Simulation summary

- MgRhIn2 (Cmcm), (001) surface, 16.8 Å film: MS-PBEl (remark: doubtful: it includes the strain energy of another functional's geometry) surface formation energy 1.0 J m-2
- Ti2Pd2AlSb (I-42d), (110) surface, 6.4 Å film: MACE-MPA-0 (machine-learned potential) surface formation energy 1.2 J m-2
- La₂PdGa (P4/mmm, #123), (110) surface plane, film 5.1 angstroms in thickness: r2SCAN+SOC surface formation energy 0.8 J m-2
- LaFeSi₂ (Cmcm, #63), (100) surface plane, film 8.2 angstroms in thickness: MACE-MPA-0 (machine-learned potential) surface formation energy 1.4 J m-2
- Ni2AgIn2 (P-3m1), (0001) surface, 10.4 Å film: PET-OMat-S (machine-learned potential) surface formation energy 0.9 J m-2
- KSnBr₃ (Cmcm, #63), (100) surface plane, film 4.3 angstroms in thickness: HISS (remark: doubtful: it includes the strain energy of another functional's geometry) surface formation energy 0.1 J m-2
- ScZr₄In (Cmmm, #65), (010) surface plane, film 7.1 angstroms in thickness: DFT-PBEsol surface formation energy 2.0 J m-2
- Sr₂Pd₂Ag (P4/mbm, #127), (100) surface plane, film 14.8 angstroms in thickness: DFT-r2SCAN surface formation energy 0.8 J m-2
- ordered GaP₀.₅Sb₀.₅ (Cm, #8), (010) surface plane, film 6.1 angstroms in thickness: DFT-HSE06 surface formation energy 0.6 J m-2
- URuB₄ (Cmmm, #65), (010) surface plane, film 9.3 angstroms in thickness: PET-MAD-S 1.6 (machine-learned potential) surface formation energy 2.9 J m-2
- MgBe₂Te₃ (Cc, #9), (010) surface plane, film 18.9 angstroms in thickness: PET-OMat-S+D3(BJ) (machine-learned potential) surface formation energy 0.6 J m-2
- Cu₂SnTe₃ (Imm2, #44), (100) surface plane, film 8.6 angstroms in thickness: PET-OMat-S (machine-learned potential) surface formation energy 0.3 J m-2
- ScNi8P2 (C2/m), (001) surface, 6.7 Å film: r2SCAN+rVV10 surface formation energy 2.4 J m-2
- IrPTe (P2₁/c, #14), (001) surface plane, film 6.0 angstroms in thickness: DFT (LDA) (remark: doubtful: it includes the strain energy of another functional's geometry) surface formation energy 1.1 J m-2
- Ag8Zn2Ga (C2/m), (001) surface, 12.2 Å film: DFT-HSE06 (remark: doubtful: it includes the strain energy of another functional's geometry) surface formation energy 1.0 J m-2
- Sr₂OTe (Cmcm, #63), (110) surface plane, film 12.2 angstroms in thickness: DFT (LDA) (remark: doubtful: it includes the strain energy of another functional's geometry) surface formation energy 0.7 J m-2
- TiRuPtAl (P4mm, #99), (110) surface plane, film 6.6 angstroms in thickness: r2SCAN+D3(BJ) surface formation energy 2.2 J m-2
- Ca₅Ga (P4/mmm, #123), (110) surface plane, film 5.3 angstroms in thickness: PET-MAD-S 1.6 (machine-learned potential) surface formation energy 0.6 J m-2
- Ta₅Rh₄Pd (P4/mmm, #123), (101) surface plane, film 11.2 angstroms in thickness: vdW-DF-C09 (remark: doubtful: it includes the strain energy of another functional's geometry) surface formation energy 3.2 J m-2
- LaCoPdSb2 (P4/nmm), (110) surface, 9.0 Å film: DFT-PBEsol surface formation energy 1.1 J m-2
- ScTaO4 (Pmn21), (100) surface, 7.8 Å film: sX-LDA (remark: doubtful: it includes the strain energy of another functional's geometry) surface formation energy 0.7 J m-2
- Tl₂ReCl₂Br₄ (C2/m, #12), (001) surface plane, film 17.7 angstroms in thickness: DFT-r2SCAN (remark: not the ground state) surface formation energy 0.1 J m-2
- Cd5STe4 (I-4m2), (100) surface, 9.0 Å film: DFT-PBEsol surface formation energy 0.3 J m-2
- Au5Ag4 (I4/mmm), (100) surface, 8.6 Å film: PET-OMat-S (machine-learned potential) surface formation energy 0.9 J m-2
- Ti₈Nb (I4/mmm, #139), (001) surface plane, film 8.0 angstroms in thickness: DFT-PBEsol surface formation energy 1.8 J m-2
- V8Au (I4/mmm), (110) surface, 6.3 Å film: HISS (remark: doubtful: it includes the strain energy of another functional's geometry) surface formation energy 3.3 J m-2
- Sr4In2Ga (R-3m), (10-11) surface, 4.8 Å film: BEEF-vdW (remark: doubtful: it includes the strain energy of another functional's geometry) surface formation energy 0.6 J m-2
- Tl₄InI₅ (Immm, #71), (010) surface plane, film 13.7 angstroms in thickness: DFT-r2SCAN surface formation energy 0.1 J m-2
- Na3LuCl6 (R-3), (10-10) surface, 8.1 Å film: BLYP+D3 (remark: doubtful: it includes the strain energy of another functional's geometry) surface formation energy 0.4 J m-2
- Ru2CuAl3 (Cmmm), (010) surface, 18.7 Å film: DFT-HSE06 (remark: doubtful: it includes the strain energy of another functional's geometry) surface formation energy 2.3 J m-2
- AuO (I4₁/a, #88), (110) surface plane, film 12.0 angstroms in thickness: PET-OMat-S (machine-learned potential) surface formation energy 0.4 J m-2
- ordered In₀.₅Al₀.₅As₀.₂₅Sb₀.₇₅ (P1, #1), (010) surface plane, film 6.6 angstroms in thickness: HSE12s (remark: doubtful: it includes the strain energy of another functional's geometry) surface formation energy 0.6 J m-2